Relaxed structures from a DFT study of these cases, among others:
- the reaction 1/2 Br2(g) → Br(surface) on initially bare 4H-SiC(11-20), after adsorbing 1.9 Br per nm²
- the reaction Br(g) → Br(surface) on initially bare 4H-SiC(11-20), after adsorbing 1.9 Br per nm²
- the reaction HBr(g) → Br(surface) + 1/2 H2(g) on initially bare 4H-SiC(11-20), after adsorbing 1.9 Br per nm²
- the removal of one surface atom as SiBr(g) on initially bare 4H-SiC(11-20), after adsorbing 1.9 Br per nm²
- the removal of one surface atom as Si(g) on bare 4H-SiC(11-20)
- the reaction 1/2 Br2(g) → Br(surface) on initially bare 4H-SiC(11-20), after adsorbing 3.7 Br per nm²
- the reaction Br(g) → Br(surface) on initially bare 4H-SiC(11-20), after adsorbing 3.7 Br per nm²
- the reaction HBr(g) → Br(surface) + 1/2 H2(g) on initially bare 4H-SiC(11-20), after adsorbing 3.7 Br per nm²

They can include metastable forms and reference structures, such as a clean host or a free molecule. Learned potentials proposed many of the starting structures, and made any amorphous part.

The starting surface (56 C and 56 Si atoms), relaxed in r2SCAN+rVV10 with the first 48 atoms held:
112
Lattice="10.6518 0 0 0 10.0683 0 0 0 29" pbc="T T F"
C 5.323 3.176 2
C 10.648 3.176 2
C 0.009 8.21 2
C 5.334 8.21 2
C 3.58 0.685 2.093
C 8.906 0.686 2.093
C 1.751 5.72 2.093
C 7.077 5.72 2.093
Si 0.177 4.915 2.233
Si 5.503 4.915 2.233
Si 5.154 9.95 2.233
Si 10.48 9.95 2.233
Si 3.742 2.418 2.278
Si 9.068 2.418 2.278
Si 1.589 7.452 2.278
Si 6.915 7.453 2.278
Si 2.654 0.008 3.533
Si 7.98 0.009 3.532
C 0.896 0.635 3.545
C 6.222 0.635 3.545
Si 0.884 2.519 3.497
Si 6.21 2.519 3.497
Si 2.677 5.043 3.533
Si 8.003 5.043 3.533
C 4.435 5.669 3.545
C 9.761 5.669 3.545
Si 4.447 7.553 3.497
Si 9.773 7.553 3.497
C 2.646 3.164 3.559
C 7.971 3.164 3.558
C 2.685 8.198 3.559
C 8.011 8.198 3.559
C 3.536 0.614 5.109
C 8.862 0.615 5.109
Si 3.553 2.506 5.117
Si 8.879 2.507 5.117
C 0.009 3.133 5.095
C 5.335 3.133 5.095
Si 0.018 5.021 5.114
Si 5.344 5.021 5.114
C 1.795 5.648 5.109
C 7.121 5.649 5.109
Si 1.778 7.54 5.117
Si 7.104 7.542 5.118
C 5.322 8.167 5.095
C 10.648 8.167 5.095
Si 5.313 10.055 5.114
Si 10.639 10.055 5.114
C 0.886 0.617 6.645
C 6.212 0.617 6.645
Si 0.883 2.512 6.645
Si 6.209 2.512 6.645
C 2.66 3.143 6.645
C 7.986 3.144 6.645
Si 2.668 5.03 6.645
Si 7.994 5.031 6.645
C 4.446 5.651 6.645
C 9.771 5.651 6.645
Si 4.449 7.546 6.645
Si 9.774 7.546 6.645
C 2.671 8.177 6.645
C 7.998 8.178 6.646
Si 2.663 10.064 6.645
Si 7.989 10.065 6.645
C 3.537 0.614 8.181
C 8.862 0.614 8.181
Si 3.553 2.507 8.173
Si 8.88 2.507 8.173
C 0.009 3.133 8.195
C 5.335 3.133 8.195
Si 0.018 5.021 8.176
Si 5.344 5.021 8.176
C 1.795 5.648 8.181
C 7.121 5.649 8.181
Si 1.778 7.541 8.173
Si 7.104 7.541 8.173
C 5.322 8.167 8.195
C 10.648 8.167 8.195
Si 5.313 10.056 8.176
Si 10.639 10.055 8.176
C 0.897 0.635 9.746
C 6.223 0.635 9.746
C 2.646 3.164 9.732
C 7.972 3.164 9.732
C 4.434 5.669 9.746
C 9.76 5.669 9.746
C 2.686 8.198 9.732
C 8.011 8.198 9.732
Si 2.655 0.009 9.758
Si 7.98 0.009 9.758
Si 0.884 2.519 9.794
Si 6.21 2.519 9.794
Si 2.677 5.043 9.758
Si 8.003 5.043 9.758
Si 4.447 7.553 9.794
Si 9.773 7.553 9.794
Si 3.742 2.419 11.013
Si 9.068 2.419 11.013
Si 1.589 7.453 11.012
Si 6.915 7.453 11.013
Si 0.177 4.915 11.057
Si 5.503 4.916 11.057
Si 5.154 9.95 11.057
Si 10.48 9.95 11.057
C 3.582 0.687 11.196
C 8.907 0.686 11.196
C 1.75 5.721 11.196
C 7.076 5.721 11.197
C 5.323 3.177 11.29
C 10.649 3.177 11.29
C 0.009 8.211 11.29
C 5.335 8.211 11.29

The surface at one coverage (2 Br, 56 C and 56 Si atoms), relaxed in r2SCAN+rVV10 with the first 48 atoms held:
114
Lattice="10.6518 0 0 0 10.0683 0 0 0 29" pbc="T T F"
C 5.323 3.176 2
C 10.648 3.176 2
C 0.009 8.21 2
C 5.334 8.21 2
C 3.58 0.685 2.093
C 8.906 0.686 2.093
C 1.751 5.72 2.093
C 7.077 5.72 2.093
Si 0.177 4.915 2.233
Si 5.503 4.915 2.233
Si 5.154 9.95 2.233
Si 10.48 9.95 2.233
Si 3.742 2.418 2.278
Si 9.068 2.418 2.278
Si 1.589 7.452 2.278
Si 6.915 7.453 2.278
Si 2.654 0.008 3.533
Si 7.98 0.009 3.532
C 0.896 0.635 3.545
C 6.222 0.635 3.545
Si 0.884 2.519 3.497
Si 6.21 2.519 3.497
Si 2.677 5.043 3.533
Si 8.003 5.043 3.533
C 4.435 5.669 3.545
C 9.761 5.669 3.545
Si 4.447 7.553 3.497
Si 9.773 7.553 3.497
C 2.646 3.164 3.559
C 7.971 3.164 3.558
C 2.685 8.198 3.559
C 8.011 8.198 3.559
C 3.536 0.614 5.109
C 8.862 0.615 5.109
Si 3.553 2.506 5.117
Si 8.879 2.507 5.117
C 0.009 3.133 5.095
C 5.335 3.133 5.095
Si 0.018 5.021 5.114
Si 5.344 5.021 5.114
C 1.795 5.648 5.109
C 7.121 5.649 5.109
Si 1.778 7.54 5.117
Si 7.104 7.542 5.118
C 5.322 8.167 5.095
C 10.648 8.167 5.095
Si 5.313 10.055 5.114
Si 10.639 10.055 5.114
C 0.889 0.617 6.643
C 6.211 0.617 6.645
Si 0.883 2.511 6.642
Si 6.21 2.512 6.637
C 2.658 3.143 6.643
C 7.985 3.144 6.647
Si 2.672 5.033 6.645
Si 7.99 5.033 6.649
C 9.77 5.65 6.644
Si 4.451 7.542 6.648
Si 9.775 7.546 6.645
C 2.674 8.176 6.644
C 7.998 8.177 6.645
Si 2.664 10.06 6.643
Si 7.99 10.063 6.643
C 4.448 5.649 6.655
C 3.542 0.611 8.178
C 8.868 0.614 8.175
Si 3.547 2.5 8.163
Si 8.885 2.506 8.17
C 0.012 3.135 8.191
C 5.317 3.148 8.186
Si 0.016 5.025 8.177
Si 5.336 5.042 8.214
C 1.798 5.647 8.179
C 7.114 5.648 8.181
Si 1.785 7.539 8.175
Si 7.106 7.538 8.178
C 0.004 8.165 8.193
C 5.324 8.159 8.201
Si 5.316 10.044 8.176
Si 10.643 10.052 8.172
C 0.909 0.633 9.74
C 6.23 0.643 9.726
Si 6.233 2.509 9.689
C 2.646 3.173 9.718
C 7.97 3.167 9.73
C 9.742 5.666 9.736
C 2.696 8.192 9.736
C 8.021 8.194 9.723
Si 2.661 10.066 9.749
Si 7.99 -0.001 9.75
Si 0.875 2.516 9.788
Si 2.681 5.058 9.762
Si 7.977 5.055 9.766
C 4.451 5.643 9.795
Si 4.463 7.55 9.819
Si 9.777 7.55 9.79
Si 3.649 2.397 11.021
Si 9.062 2.407 11.012
Si 0.153 4.916 11.045
Si 1.585 7.452 11.011
Si 6.957 7.455 11.042
Si 10.487 9.943 11.046
Si 5.202 9.982 11.094
C 3.589 0.676 11.187
C 8.919 0.672 11.18
C 5.312 3.175 11.248
C 1.717 5.721 11.169
C 7.076 5.719 11.204
C 10.641 3.173 11.281
C 0.009 8.21 11.288
C 5.379 8.243 11.279
Si 5.399 5.068 11.351
Br 6.194 2.26 12.764
Br 4.436 5.48 13.322

The surface at one coverage (4 Br, 56 C and 56 Si atoms), relaxed in r2SCAN+rVV10 with the first 48 atoms held:
116
Lattice="10.6518 0 0 0 10.0683 0 0 0 29" pbc="T T F"
C 5.323 3.176 2
C 10.648 3.176 2
C 0.009 8.21 2
C 5.334 8.21 2
C 3.58 0.685 2.093
C 8.906 0.686 2.093
C 1.751 5.72 2.093
C 7.077 5.72 2.093
Si 0.177 4.915 2.233
Si 5.503 4.915 2.233
Si 5.154 9.95 2.233
Si 10.48 9.95 2.233
Si 3.742 2.418 2.278
Si 9.068 2.418 2.278
Si 1.589 7.452 2.278
Si 6.915 7.453 2.278
Si 2.654 0.008 3.533
Si 7.98 0.009 3.532
C 0.896 0.635 3.545
C 6.222 0.635 3.545
Si 0.884 2.519 3.497
Si 6.21 2.519 3.497
Si 2.677 5.043 3.533
Si 8.003 5.043 3.533
C 4.435 5.669 3.545
C 9.761 5.669 3.545
Si 4.447 7.553 3.497
Si 9.773 7.553 3.497
C 2.646 3.164 3.559
C 7.971 3.164 3.558
C 2.685 8.198 3.559
C 8.011 8.198 3.559
C 3.536 0.614 5.109
C 8.862 0.615 5.109
Si 3.553 2.506 5.117
Si 8.879 2.507 5.117
C 0.009 3.133 5.095
C 5.335 3.133 5.095
Si 0.018 5.021 5.114
Si 5.344 5.021 5.114
C 1.795 5.648 5.109
C 7.121 5.649 5.109
Si 1.778 7.54 5.117
Si 7.104 7.542 5.118
C 5.322 8.167 5.095
C 10.648 8.167 5.095
Si 5.313 10.055 5.114
Si 10.639 10.055 5.114
C 6.214 0.616 6.644
Si 0.881 2.507 6.644
Si 6.209 2.512 6.639
C 2.656 3.142 6.641
C 7.985 3.143 6.646
Si 2.67 5.029 6.642
Si 7.988 5.03 6.647
C 9.77 5.65 6.644
Si 4.45 7.541 6.644
Si 9.774 7.546 6.639
C 2.675 8.176 6.641
C 7.999 8.177 6.646
Si 2.661 10.063 6.642
Si 7.995 10.065 6.647
C 0.886 0.614 6.652
C 4.445 5.648 6.652
Si 0 0.005 8.21
C 3.541 0.611 8.173
C 8.874 0.614 8.175
Si 3.541 2.499 8.165
Si 8.882 2.503 8.175
C 0.011 3.127 8.196
C 5.311 3.146 8.185
Si 0.012 5.014 8.177
Si 5.331 5.039 8.21
C 1.791 5.645 8.173
C 7.109 5.648 8.175
Si 1.791 7.533 8.165
Si 7.101 7.538 8.175
C 0.021 8.18 8.185
C 5.321 8.161 8.196
Si 5.319 10.049 8.177
Si 2.658 0.015 9.749
C 6.247 0.64 9.719
Si 6.23 2.507 9.688
C 2.636 3.169 9.718
C 7.962 3.164 9.723
Si 2.673 5.049 9.749
C 9.736 5.674 9.719
Si 9.754 7.541 9.689
C 2.695 8.203 9.718
C 8.021 8.198 9.723
Si 8.017 0.013 9.76
C 0.893 0.609 9.786
Si 0.862 2.514 9.812
Si 7.966 5.047 9.76
C 4.438 5.643 9.786
Si 4.47 7.548 9.812
Si 3.648 2.4 11.022
Si 9.029 2.408 11.037
Si 1.683 7.434 11.022
Si 6.955 7.442 11.038
Si 0.11 4.948 11.082
Si 5.221 9.982 11.083
C 3.621 0.682 11.156
C 8.924 0.671 11.188
C 5.31 3.175 11.244
C 1.71 5.716 11.155
C 7.059 5.706 11.188
C 0.022 8.21 11.244
Si 10.595 0.028 11.338
C 10.603 3.206 11.271
Si 5.388 5.062 11.338
C 5.381 8.24 11.271
Br 6.174 2.27 12.772
Br 9.81 7.303 12.772
Br 0.908 0.446 13.31
Br 4.422 5.48 13.309

The surface at one coverage (4 Br, 56 C and 56 Si atoms, net moment 4 μB), relaxed in r2SCAN+rVV10 with the first 48 atoms held:
116
Lattice="10.6518 0 0 0 10.0683 0 0 0 29" pbc="T T F"
C 5.323 3.176 2
C 10.648 3.176 2
C 0.009 8.21 2
C 5.334 8.21 2
C 3.58 0.685 2.093
C 8.906 0.686 2.093
C 1.751 5.72 2.093
C 7.077 5.72 2.093
Si 0.177 4.915 2.233
Si 5.503 4.915 2.233
Si 5.154 9.95 2.233
Si 10.48 9.95 2.233
Si 3.742 2.418 2.278
Si 9.068 2.418 2.278
Si 1.589 7.452 2.278
Si 6.915 7.453 2.278
Si 2.654 0.008 3.533
Si 7.98 0.009 3.532
C 0.896 0.635 3.545
C 6.222 0.635 3.545
Si 0.884 2.519 3.497
Si 6.21 2.519 3.497
Si 2.677 5.043 3.533
Si 8.003 5.043 3.533
C 4.435 5.669 3.545
C 9.761 5.669 3.545
Si 4.447 7.553 3.497
Si 9.773 7.553 3.497
C 2.646 3.164 3.559
C 7.971 3.164 3.558
C 2.685 8.198 3.559
C 8.011 8.198 3.559
C 3.536 0.614 5.109
C 8.862 0.615 5.109
Si 3.553 2.506 5.117
Si 8.879 2.507 5.117
C 0.009 3.133 5.095
C 5.335 3.133 5.095
Si 0.018 5.021 5.114
Si 5.344 5.021 5.114
C 1.795 5.648 5.109
C 7.121 5.649 5.109
Si 1.778 7.54 5.117
Si 7.104 7.542 5.118
C 5.322 8.167 5.095
C 10.648 8.167 5.095
Si 5.313 10.055 5.114
Si 10.639 10.055 5.114
Si 0.884 2.507 6.638
Si 6.21 2.508 6.638
C 2.658 3.142 6.643
C 7.984 3.143 6.643
Si 2.668 5.029 6.644
Si 7.994 5.03 6.644
Si 4.447 7.542 6.638
Si 9.773 7.542 6.638
C 2.673 8.176 6.643
C 7.999 8.177 6.643
Si 2.663 10.063 6.644
Si 7.989 10.064 6.644
C 0.884 0.614 6.651
C 6.21 0.614 6.651
C 4.447 5.648 6.651
C 9.773 5.648 6.651
C 3.542 0.612 8.173
C 8.868 0.612 8.173
Si 3.55 2.499 8.169
Si 8.876 2.499 8.169
C 5.322 3.139 8.183
C 10.648 3.139 8.183
Si 0.011 5.03 8.205
Si 5.337 5.03 8.205
C 1.789 5.646 8.173
C 7.115 5.646 8.173
Si 1.781 7.533 8.169
Si 7.107 7.533 8.169
C 0.009 8.173 8.183
C 5.335 8.173 8.183
Si 5.321 10.064 8.204
Si 10.647 10.064 8.205
Si 7.992 0.015 9.75
Si 0.891 2.503 9.731
Si 6.217 2.503 9.731
C 2.637 3.167 9.715
C 7.963 3.168 9.715
Si 4.44 7.537 9.731
Si 9.766 7.537 9.731
C 2.694 8.202 9.715
C 8.02 8.202 9.715
Si 2.666 0.015 9.75
C 0.898 0.623 9.757
C 6.224 0.623 9.757
Si 2.666 5.049 9.75
Si 7.991 5.049 9.75
C 4.433 5.657 9.757
C 9.759 5.657 9.757
Si 3.654 2.398 11.045
Si 8.979 2.398 11.045
Si 1.678 7.433 11.045
Si 7.004 7.433 11.045
C 5.246 3.246 11.148
C 10.572 3.246 11.148
C 0.085 8.28 11.148
C 5.411 8.28 11.148
C 3.605 0.678 11.154
C 8.93 0.678 11.153
C 1.727 5.712 11.154
C 7.052 5.712 11.154
Si 5.274 0.03 11.314
Si 10.6 0.03 11.314
Si 0.057 5.064 11.314
Si 5.383 5.064 11.314
Br 0.837 0.684 13.255
Br 6.164 0.685 13.254
Br 4.493 5.718 13.254
Br 9.819 5.718 13.254

The surface at one coverage (8 Br, 56 C and 56 Si atoms), relaxed in r2SCAN+rVV10 with the first 48 atoms held:
120
Lattice="10.6518 0 0 0 10.0683 0 0 0 29" pbc="T T F"
C 5.323 3.176 2
C 10.648 3.176 2
C 0.009 8.21 2
C 5.334 8.21 2
C 3.58 0.685 2.093
C 8.906 0.686 2.093
C 1.751 5.72 2.093
C 7.077 5.72 2.093
Si 0.177 4.915 2.233
Si 5.503 4.915 2.233
Si 5.154 9.95 2.233
Si 10.48 9.95 2.233
Si 3.742 2.418 2.278
Si 9.068 2.418 2.278
Si 1.589 7.452 2.278
Si 6.915 7.453 2.278
Si 2.654 0.008 3.533
Si 7.98 0.009 3.532
C 0.896 0.635 3.545
C 6.222 0.635 3.545
Si 0.884 2.519 3.497
Si 6.21 2.519 3.497
Si 2.677 5.043 3.533
Si 8.003 5.043 3.533
C 4.435 5.669 3.545
C 9.761 5.669 3.545
Si 4.447 7.553 3.497
Si 9.773 7.553 3.497
C 2.646 3.164 3.559
C 7.971 3.164 3.558
C 2.685 8.198 3.559
C 8.011 8.198 3.559
C 3.536 0.614 5.109
C 8.862 0.615 5.109
Si 3.553 2.506 5.117
Si 8.879 2.507 5.117
C 0.009 3.133 5.095
C 5.335 3.133 5.095
Si 0.018 5.021 5.114
Si 5.344 5.021 5.114
C 1.795 5.648 5.109
C 7.121 5.649 5.109
Si 1.778 7.54 5.117
Si 7.104 7.542 5.118
C 5.322 8.167 5.095
C 10.648 8.167 5.095
Si 5.313 10.055 5.114
Si 10.639 10.055 5.114
C 0.91 0.619 6.615
Si 0.885 2.511 6.642
C 7.985 3.147 6.644
Si 2.667 5.024 6.644
Si 7.98 5.035 6.644
C 4.437 5.644 6.648
C 9.761 5.638 6.624
Si 4.453 7.536 6.633
Si 9.768 7.528 6.61
C 7.998 8.184 6.65
Si 2.663 10.051 6.639
Si 7.997 0 6.678
C 6.208 0.623 6.655
Si 6.212 2.52 6.654
C 2.664 3.133 6.652
C 2.678 8.17 6.661
C 0.008 8.141 8.113
Si 0.005 10.033 8.107
C 3.529 0.6 8.229
C 8.922 0.648 8.185
Si 3.547 2.505 8.195
Si 8.871 2.523 8.189
C 0.008 3.13 8.2
C 5.318 3.137 8.214
Si 5.324 5.049 8.209
Si 10.642 5.014 8.163
C 1.769 5.642 8.179
C 7.09 5.677 8.156
Si 1.769 7.521 8.187
Si 7.124 7.59 8.218
C 5.32 8.169 8.171
Si 5.314 10.035 8.164
C 9.69 5.66 9.637
C 2.672 3.122 9.717
C 7.961 3.147 9.719
Si 2.626 5.038 9.728
Si 7.918 5.065 9.731
Si 9.74 7.529 9.664
Si 4.452 7.56 9.74
C 8.064 8.266 9.744
Si 2.561 9.967 9.669
C 0.844 0.547 9.757
C 6.036 0.65 9.808
Si 0.85 2.481 9.776
Si 6.176 2.533 9.785
C 4.405 5.669 9.775
C 2.678 8.125 9.821
Si 8.69 0.004 9.96
C 10.536 9.656 10.451
C 5.738 9.69 10.587
C 0.124 8.381 10.922
C 5.517 8.47 10.99
Si 10.488 5.034 11.14
C 7.073 5.792 11.141
Si 8.779 2.314 11.238
Si 7.173 7.571 11.236
C 0.019 3.176 11.324
Si 5.446 5.131 11.28
C 1.626 5.541 11.253
Si 1.674 7.463 11.349
Si 3.545 2.861 11.366
C 5.402 3.232 11.383
Br 3.185 0.64 11.894
Si 1.673 3.892 12.357
Si 6.747 2.711 12.692
Br 9.766 5.747 13.101
Br 4.444 5.838 13.145
Br 7.998 8.534 13.085
Br 2.055 8.119 13.454
Br 5.907 0.976 13.808
Br 7.136 4.045 14.416
Br 1.642 3.7 14.55

The surface at one coverage (8 Br, 56 C and 56 Si atoms, net moment 8 μB), relaxed in r2SCAN+rVV10 with the first 48 atoms held:
120
Lattice="10.6518 0 0 0 10.0683 0 0 0 29" pbc="T T F"
C 5.323 3.176 2
C 10.648 3.176 2
C 0.009 8.21 2
C 5.334 8.21 2
C 3.58 0.685 2.093
C 8.906 0.686 2.093
C 1.751 5.72 2.093
C 7.077 5.72 2.093
Si 0.177 4.915 2.233
Si 5.503 4.915 2.233
Si 5.154 9.95 2.233
Si 10.48 9.95 2.233
Si 3.742 2.418 2.278
Si 9.068 2.418 2.278
Si 1.589 7.452 2.278
Si 6.915 7.453 2.278
Si 2.654 0.008 3.533
Si 7.98 0.009 3.532
C 0.896 0.635 3.545
C 6.222 0.635 3.545
Si 0.884 2.519 3.497
Si 6.21 2.519 3.497
Si 2.677 5.043 3.533
Si 8.003 5.043 3.533
C 4.435 5.669 3.545
C 9.761 5.669 3.545
Si 4.447 7.553 3.497
Si 9.773 7.553 3.497
C 2.646 3.164 3.559
C 7.971 3.164 3.558
C 2.685 8.198 3.559
C 8.011 8.198 3.559
C 3.536 0.614 5.109
C 8.862 0.615 5.109
Si 3.553 2.506 5.117
Si 8.879 2.507 5.117
C 0.009 3.133 5.095
C 5.335 3.133 5.095
Si 0.018 5.021 5.114
Si 5.344 5.021 5.114
C 1.795 5.648 5.109
C 7.121 5.649 5.109
Si 1.778 7.54 5.117
Si 7.104 7.542 5.118
C 5.322 8.167 5.095
C 10.648 8.167 5.095
Si 5.313 10.055 5.114
Si 10.639 10.055 5.114
Si 0.887 2.509 6.635
Si 6.213 2.51 6.635
C 2.663 3.14 6.646
C 7.989 3.141 6.646
Si 2.675 5.026 6.64
Si 8 5.026 6.64
Si 4.445 7.544 6.635
Si 9.771 7.544 6.635
C 2.668 8.174 6.646
C 7.995 8.175 6.646
Si 2.657 10.06 6.64
Si 7.983 10.06 6.639
C 0.88 0.615 6.652
C 6.206 0.615 6.652
C 4.451 5.649 6.652
C 9.777 5.649 6.652
C 3.536 0.614 8.172
C 8.861 0.614 8.172
Si 3.551 2.504 8.186
Si 8.877 2.505 8.186
C 0.001 3.137 8.171
C 5.327 3.137 8.172
Si 0.023 5.024 8.2
Si 5.348 5.024 8.201
C 1.796 5.648 8.172
C 7.122 5.649 8.172
Si 1.78 7.539 8.186
Si 7.106 7.539 8.186
C 0.005 8.172 8.171
C 5.331 8.171 8.172
Si 5.309 10.058 8.201
Si 10.635 10.058 8.2
Si 0.89 2.509 9.721
Si 6.216 2.509 9.721
C 2.654 3.146 9.72
C 7.98 3.146 9.72
Si 2.706 5.016 9.706
Si 8.032 5.016 9.706
Si 4.441 7.543 9.721
Si 9.767 7.543 9.72
C 2.677 8.181 9.72
C 8.003 8.181 9.72
Si 2.625 10.05 9.706
Si 7.952 10.05 9.706
C 0.871 0.625 9.76
C 6.197 0.625 9.762
C 4.46 5.659 9.762
C 9.786 5.659 9.76
C 3.595 0.691 11.071
C 8.922 0.69 11.071
C 5.228 3.217 11.107
C 10.553 3.216 11.106
C 1.735 5.724 11.071
C 7.062 5.725 11.072
C 0.104 8.251 11.106
C 5.429 8.251 11.107
Si 3.547 2.506 11.251
Si 8.874 2.505 11.251
Si 0.08 5.018 11.3
Si 5.408 5.018 11.302
Si 1.783 7.539 11.251
Si 7.11 7.54 11.251
Si 5.25 10.052 11.302
Si 10.577 10.052 11.3
Br 2.563 3.189 13.113
Br 7.889 3.179 13.114
Br 2.767 8.214 13.115
Br 8.094 8.225 13.112
Br 0.396 0.612 13.378
Br 5.711 0.61 13.383
Br 4.945 5.644 13.383
Br 10.26 5.646 13.378

The surface at one coverage (12 Br, 56 C and 56 Si atoms), relaxed in r2SCAN+rVV10 with the first 48 atoms held:
124
Lattice="10.6518 0 0 0 10.0683 0 0 0 29" pbc="T T F"
C 5.323 3.176 2
C 10.648 3.176 2
C 0.009 8.21 2
C 5.334 8.21 2
C 3.58 0.685 2.093
C 8.906 0.686 2.093
C 1.751 5.72 2.093
C 7.077 5.72 2.093
Si 0.177 4.915 2.233
Si 5.503 4.915 2.233
Si 5.154 9.95 2.233
Si 10.48 9.95 2.233
Si 3.742 2.418 2.278
Si 9.068 2.418 2.278
Si 1.589 7.452 2.278
Si 6.915 7.453 2.278
Si 2.654 0.008 3.533
Si 7.98 0.009 3.532
C 0.896 0.635 3.545
C 6.222 0.635 3.545
Si 0.884 2.519 3.497
Si 6.21 2.519 3.497
Si 2.677 5.043 3.533
Si 8.003 5.043 3.533
C 4.435 5.669 3.545
C 9.761 5.669 3.545
Si 4.447 7.553 3.497
Si 9.773 7.553 3.497
C 2.646 3.164 3.559
C 7.971 3.164 3.558
C 2.685 8.198 3.559
C 8.011 8.198 3.559
C 3.536 0.614 5.109
C 8.862 0.615 5.109
Si 3.553 2.506 5.117
Si 8.879 2.507 5.117
C 0.009 3.133 5.095
C 5.335 3.133 5.095
Si 0.018 5.021 5.114
Si 5.344 5.021 5.114
C 1.795 5.648 5.109
C 7.121 5.649 5.109
Si 1.778 7.54 5.117
Si 7.104 7.542 5.118
C 5.322 8.167 5.095
C 10.648 8.167 5.095
Si 5.313 10.055 5.114
Si 10.639 10.055 5.114
C 0.891 0.618 6.635
C 6.217 0.619 6.636
Si 0.871 2.514 6.637
Si 6.197 2.515 6.638
C 2.646 3.144 6.648
Si 2.674 5.038 6.646
Si 7.999 5.041 6.649
C 4.453 5.643 6.627
C 9.777 5.643 6.626
Si 9.785 7.531 6.649
Si 2.66 10.048 6.63
Si 7.986 10.05 6.632
C 7.971 3.146 6.65
Si 4.462 7.531 6.65
C 2.68 8.167 6.654
C 8.005 8.168 6.663
C 3.57 0.621 8.173
C 8.894 0.624 8.177
Si 3.523 2.514 8.173
Si 8.847 2.518 8.175
C 5.3 3.147 8.17
C 10.625 3.146 8.168
Si 5.308 5.046 8.227
Si 10.634 5.045 8.224
C 1.769 5.637 8.207
C 7.093 5.643 8.215
Si 1.793 7.527 8.196
Si 7.12 7.534 8.216
C 0.022 8.163 8.188
C 5.35 8.165 8.193
Si 0.013 10.031 8.159
Si 5.342 10.033 8.161
Si 2.808 4.996 9.618
Si 8.13 5.002 9.624
Si 2.647 10.031 9.627
Si 7.976 10.04 9.638
C 0.912 0.633 9.681
C 6.241 0.64 9.685
Si 0.766 2.501 9.741
Si 6.085 2.507 9.75
C 4.435 5.669 9.678
C 9.757 5.673 9.672
C 2.724 8.168 9.725
C 2.617 3.138 9.794
C 7.941 3.148 9.805
Si 4.514 7.492 9.798
Si 9.833 7.496 9.795
C 8.051 8.179 9.761
Si 3.892 2.534 11.068
Si 9.239 2.556 11.06
C 3.599 0.596 11.23
C 8.94 0.622 11.238
C 0.064 8.236 11.247
C 5.405 8.242 11.246
Si 0.072 10.002 11.187
Si 5.39 10.005 11.18
Si 1.754 7.821 11.257
Si 7.1 7.849 11.327
Br 1.768 5.574 11.7
Br 7.123 5.599 11.756
C 3.099 9.795 12.156
C 8.424 9.863 12.184
C 2.73 8.691 12.692
C 8.029 8.801 12.792
Br 0.835 1.171 12.943
Br 6.074 1.195 12.96
Br 3.644 3.399 13.104
Br 9.048 3.408 13.109
Si 2.846 7.973 14.381
Br 4.581 6.639 14.481
Si 8.11 8.542 14.636
Br 1.128 6.691 14.862
Br 8.231 6.385 15.063
Br 9.825 9.595 15.5
Br 6.429 9.337 15.804
Br 2.923 9.616 15.84
